Computed values

crystal, theory, remark, BDE(0 K) [eV]
gas-phase dissociation YCl2(OiPr) → YCl(OiPr) + Cl, r2SCAN-D4//ωB97X-D3(BJ), not checked against measurements, 5.28
gas-phase dissociation TaF5(NHMe2) → TaF4(NHMe2) + F, B2GP-PLYP-D3(BJ)//ωB97X-D3(BJ), not checked against measurements, 6.35
the gas-phase dissociation Pd(OAc)2 → Pd(OAc) + OAc, B2GP-PLYP-D3(BJ)//ωB97X-D3(BJ), not checked against measurements, 3.43
the gas-phase dissociation Nb(vinyl)F4 → Nb(vinyl)F3 + F, B2GP-PLYP-D3(BJ)//ωB97X-D3(BJ), not checked against measurements, 5.36
cleavage of the IrI–O bond in gas-phase IrOI, ωB97M-V//ωB97X-D3(BJ), "not checked against measurements; unsure, as CCSD(T) disagrees; a ground state's spin is unsure; spin-contaminated", 4.60
the gas-phase dissociation GeH2(AsH3) → GeH2 + AsH3, ωB97M-V//ωB97X-D3(BJ), not checked against measurements, 0.60
cleavage of the MoCl2–OH bond in gas-phase MoCl2(OH), CCSD(T)//ωB97X-D3(BJ), not checked against measurements, 4.30
gas-phase dissociation GaCl(NMe2)2 → GaCl(NMe2) + NMe2, PBE0-D3(BJ)//ωB97X-D3(BJ), not checked against measurements, 2.95
the gas-phase dissociation TiCp(OMe) → Ti(OMe) + Cp, PBE0-D3(BJ)//ωB97X-D3(BJ), not checked against measurements; a ground state's spin is unsure, 4.50
gas-phase dissociation RuMeCl → RuCl + CH3, CCSD(T)//ωB97X-D3(BJ), not checked against measurements; a ground state's spin is unsure, 2.34
cleavage of the SiFClBr–Br bond in gas-phase SiFClBr2, ωB97M-V//ωB97X-D3(BJ), not checked against measurements, 3.97
cleavage of the PI2–I bond in gas-phase PI3, B2GP-PLYP-D3(BJ)//ωB97X-D3(BJ), not checked against measurements, 1.86
cleavage of the TaCl3–OH bond in gas-phase TaCl3(OH), B2GP-PLYP-D3(BJ)//ωB97X-D3(BJ), not checked against measurements; a ground state's spin is unsure, 4.92
gas-phase dissociation InMe(NH2)2 → InMe(NH2) + NH2, r2SCAN-D4//ωB97X-D3(BJ), not checked against measurements, 2.89
the gas-phase dissociation Ru(PF3)3 → Ru(PF3)2 + PF3, PBE0-D3(BJ)//ωB97X-D3(BJ), not checked against measurements; a ground state's spin is unsure, 1.70
the gas-phase dissociation Hf(NEt2)3 → Hf(NEt2)2 + NEt2, B2GP-PLYP-D3(BJ)//ωB97X-D3(BJ), not checked against measurements, 3.97
gas-phase dissociation IrMe(CO) → Ir(CO) + CH3, ωB97M-V//ωB97X-D3(BJ), not checked against measurements, 2.25
gas-phase dissociation GaMe(PH3) → GaMe + PH3, CCSD(T)//ωB97X-D3(BJ), not checked against measurements, 0.10
cleavage of the HfI3–I bond in gas-phase HfI4, PBE0-D3(BJ)//ωB97X-D3(BJ), not checked against measurements, 3.73
cleavage of the SiF(NH2)–NH2 bond in gas-phase SiF(NH2)2, PBE0-D3(BJ)//ωB97X-D3(BJ), not checked against measurements, 2.58
gas-phase dissociation SnMe3(NMe2) → SnMe2(NMe2) + CH3, r2SCAN-D4//ωB97X-D3(BJ), not checked against measurements, 2.45
the gas-phase dissociation Si(NMe2)2(OH) → Si(NMe2)2 + OH, PBE0-D3(BJ)//ωB97X-D3(BJ), not checked against measurements, 3.48
gas-phase dissociation ZrCpMe3 → ZrCpMe2 + CH3, ωB97M-V//ωB97X-D3(BJ), not checked against measurements, 3.09
bond scission in a free Rh(NO) molecule yielding Rh and NO, CCSD(T)//ωB97X-D3(BJ), not checked against measurements; some of this molecule's thresholds have a large triples correction; a ground state's spin is unsure; an atom's spin-orbit lowering may be too small, 2.79